Compound	Symmetry	System	Theory	DOS within ~0.4 eV of E_F [states/eV per atom]
niobium disulfide	-	ultrathin sheet	r²SCAN+SOC	0.514
tetragonal HfTiSb	P4/nmm	Bi_Sb, sublattice concentration 1/8	DFT (r2SCAN)	0.591
triclinic La6PtSe3S2	P-1	-	DFT (PBEsol)	0.601
tetragonal V5W2Cr	I4/mmm	Cu_Cr, sublattice concentration 1/4	DFT (r2SCAN)	1.034